{"compound": "tetragonal F₇KNi₂Rb₂", "space_group": "I4/mmm", "system": "at T = 300 K", "method": "r2SCAN+U", "frequency at 50% cumulative lattice thermal conductivity [1/cm]": 52, "frequency at 90% cumulative lattice thermal conductivity [1/cm]": 226}